Simulation summary

With r2SCAN+U, we obtain for GeV2O6 [P-1] a density of states effective mass for electrons of 0.95 m₀, an electron effective density of states (Nc) at 300 K of 2.3e+19 cm⁻³, an E(next same-spin CB) − E(lowest CB) of 0.43 eV, an energy separation to the opposite-spin conduction band minimum of 0.75 eV, an effective mass of holes of 3.0 m₀ and a valence-band density-of-states effective mass of 4.3 m₀. With r²SCAN, we obtain for Fr2ZnGe [Cmcm] a density of states effective mass for electrons of 0.15 m₀, an electron effective density of states (Nc) at 300 K of 1.5e+18 cm⁻³, an energy of the next conduction band above the lowest one of 0.31 eV, an effective mass of holes of 0.70 m₀, a valence-band density-of-states effective mass of 0.82 m₀ and an effective density of states at the valence band edge at 300 K of 1.9e+19 cm⁻³. Calculations on Ba3ErRu2O9 [P63/mmc] with r²SCAN yield a density of states effective mass for electrons of 15 m₀, an electron effective density of states (Nc) at 300 K of 1.4e+21 cm⁻³, an E(next same-spin CB) − E(lowest CB) of 0.00 eV, an effective mass of holes of 4.4 m₀, a valence-band density-of-states effective mass of 5.9 m₀ and an effective density of states at the valence band edge at 300 K of 3.6e+20 cm⁻³. Calculations on C3H7NO [P-1] with r2SCAN+rVV10 yield a density of states effective mass for electrons of 3.1 m₀, an electron effective density of states (Nc) at 300 K of 1.4e+20 cm⁻³, an energy of the next conduction band above the lowest one of 0.15 eV, an effective mass of holes of 4.6 m₀, a valence-band density-of-states effective mass of 6.1 m₀ and an effective density of states at the valence band edge at 300 K of 3.8e+20 cm⁻³.